DFT results

Within DFT-HSE06, the (100) facet of tetragonal Rh$_{3}$FeSc$_{4}$ in I4/mmm (film 6.7 angstroms in thickness) is found to have a computed band gap of 0.00 eV. The (110) facet of Heusler AlRh$_{2}$Mn (film 4.2 angstroms in thickness) was studied in HISS, where its computed band gap equals 0.00 eV. Within DFT-PBEsol, the (001) facet of cubic GaYF$_{6}$ in Fm$\bar{3}$m (film 8.1 angstroms in thickness) is found to have a computed band gap of 5.44 eV. Within DFT-HSE06, the (110) facet of cubic IrRuMnGe in F$\bar{4}$3m (film 8.5 angstroms in thickness) is found to have a computed band gap of 0.00 eV. Within OFR2, orthorhombic CsH$_{2}$I in Pmmn is found to have a computed band gap of 4.61 eV. Within OFR2, SrPtZn in Pnma is found to have a computed band gap of 0.00 eV. Within WC, the (100) surface of Ni2HfGe2 in P4/nmm (7.5 Å film) is found to have a computed band gap of 0.00 eV. Within DFT-HSE06, the (001) facet of orthorhombic Zn$_{2}$Pd$_{8}$As in Immm (film 19.7 angstroms in thickness) is found to have a computed band gap of 0.00 eV. The (10$\bar{1}$0) facet of hexagonal NaICl$_{2}$ in P6$_{3}$/mmc (film 11.4 angstroms in thickness) was studied in LAK, where its computed band gap equals 1.89 eV. orthorhombic RhIr$_{2}$Cr in Ama2 was studied in r²SCAN+rVV10, where its computed band gap equals 0.00 eV. The (11$\bar{2}$0) facet of trigonal IrLiCs$_{2}$Br$_{6}$ in P$\bar{3}$m1 (film 14.9 angstroms in thickness) was studied in DFT-PBEsol, where its computed band gap equals 1.45 eV. Within DFT-HSE06, the (110) facet of tetragonal Ga$_{2}$Mg$_{4}$N in I4$_{1}$/amd (film 7.5 angstroms in thickness) is found to have a computed band gap of 0.00 eV. Within DFT-r2SCAN, the (11$\bar{2}$0) facet of trigonal Al$_{6}$Au$_{3}$Co in P3m1 (film 8.5 angstroms in thickness) is found to have a computed band gap of 0.00 eV. The (10$\bar{1}$0) facet of hexagonal VCaGe$_{3}$ in P6$_{3}$/mmc (film 15.9 angstroms in thickness) was studied in HISS, where its computed band gap equals 0.00 eV. Within DFT-r2SCAN, the (100) facet of orthorhombic Sn$_{2}$SbSe$_{4}$ in Fdd2 (film 10.4 angstroms in thickness) is found to have a computed band gap of 0.00 eV. A (001)-cut slab of W$_{8}$Ta$_{2}$Ti (roughly 14 angstroms thick, using the ordered phase's crystallographic axes) was studied in HSEsol, where its computed band gap equals 0.00 eV. Ta2PtAl3 in P63/mmc was studied in SOGGA, where its computed band gap equals 0.00 eV. Within DFT-HSE06, a (100)-cut slab of In$_{2}$Sr$_{2}$O$_{5}$ (≈14-Å-thick layer with the outermost Sr substituted by Pb, indices in the ordered crystal's lattice basis) is found to have a computed band gap of 2.99 eV. Within HISS, Ta5Nb in R-3m is found to have a computed band gap of 0.00 eV. Within rMS-RPBEl, tetragonal Ag$_{5}$Pt in P4/mmm is found to have a computed band gap of 0.00 eV. The (010) surface of Ba3Sc2Bi4 in C2/m (9.9 Å film) was studied in HSEsol (remark: doubtful: the k-mesh, or the interpolation on it, may be too coarse), where its computed band gap equals 0.89 eV. Within DFT (LDA), monoclinic Bi$_{2}$SrLi$_{4}$ in C2/m is found to have a computed band gap of 0.39 eV. monoclinic Hf1 S2 Se2 Ta1 in C2/m, #12 was studied in HSE06+D3(BJ), where its computed band gap equals 0.00 eV. The (110) facet of tetragonal CaSrBa$_{2}$ in P4mm (film 16.9 angstroms in thickness) was studied in DFT-r2SCAN, where its computed band gap equals 0.00 eV. LuB2C in Pbam was studied in vdW-DF-C09, where its computed band gap equals 0.00 eV. Within r²SCAN+D3(BJ), a two-dimensional (2D) nanosheet of monoclinic TiHf$_{3}$S$_{2}$Se$_{6}$ in C2/m (2 ML) is found to have a computed band gap of 0.40 eV. Within PBEsol+DMFT, Fe5Co4Ge in C2/m is found to have a computed band gap of 0.00 eV. The (010) facet of orthorhombic CuPd$_{6}$Fe$_{2}$ in Fmmm (film 10.9 angstroms in thickness) was studied in DFT-r2SCAN, where its computed band gap equals 0.00 eV. Within TM, the (11$\bar{2}$0) facet of hexagonal RhSrAs in P6$_{3}$/mmc (film 6.2 angstroms in thickness) is found to have a computed band gap of 0.00 eV. Within HISS+SOC, the (110) surface of AuNiSb in F-43m (10.6 Å film) is found to have a computed band gap of 0.00 eV. A two-dimensional (2D) nanosheet of monoclinic PtCoSe$_{4}$ in C2/m (1 layer thick) was studied in r²SCAN+rVV10, where its computed band gap equals 0.00 eV. The (010) facet of monoclinic Al$_{4}$GaP$_{2}$Sb$_{3}$ in Cm (film 8.3 angstroms in thickness) was studied in HSE03, where its computed band gap equals 1.32 eV.